With DFT-PBEsol, we obtain for rhenium atoms randomly occupying iridium lattice sites in Ir in Fm-3m, No. 225 (12.0 for every 100 atomic sites of the perfect crystal) a typical nearest-neighbour Re–Re separation of 2.71 Å, a typical nearest-neighbor distance from Re to Ir of 2.67 Å and a typical nearest-neighbour Ir–Ir separation of 2.68 Å.